Calculated properties

We ran r²SCAN-D4/SMD//B3LYP-D4 with no outer waters on the aqueous conversion of [Ru(C2H5O7P2)(OH)(H2O)2] (octahedral, triplet, ligand bound by 1 alcohol O and 2 phosphoryl O, protonated at phosphoryl O ×2) to [Ru(C2H6O7P2)(OH)2(H2O)2] (octahedral, triplet, ligand bound by 2 phosphoryl O, protonated at alcohol O and phosphoryl O ×2) (balanced by liquid water; ligand, in any protonation state: 1-hydroxyethane-1,1-diphosphonate) (remark: not checked against measurements) and found that its standard Gibbs energy change at 25 °C is 12.0 kJ/mol.
When the aqueous conversion of [Zr(C6H6NO6)(OH)(H2O)3] (dodecahedral, singlet, ligand bound by 1 amine N and 3 carboxyl O) to [Zr(C6H6NO6)(OH)(H2O)2] (capped octahedral, singlet, ligand bound by 1 amine N and 3 carboxyl O) (balanced by liquid water; ligand, in any protonation state: nitrilotriacetate) is calculated with r²SCAN-D4/SMD//B3LYP-D4 with no outer waters (remark: not checked against measurements), the standard Gibbs energy change at 25 °C is 1.6 kJ/mol.